DFT results

Compound; Space group; System; Method; Calculated direct band gap [eV]
BaLu2O6Sr2; I4/mmm, No. 139; on the lattice of BaSr2Sc2O6; PBEsol; 2.607